According to DFT-PBEsol, Ag3F2 [#12] has a rise of pressure for each kelvin at fixed volume and 300 K by PBEsol of 3.29 MPa/K.
At the DFT-PBEsol level, Cs6HgBiF2 [Fm-3m] shows a rise of pressure for each kelvin at fixed volume and 300 K by PBEsol of 1.70 MPa/K.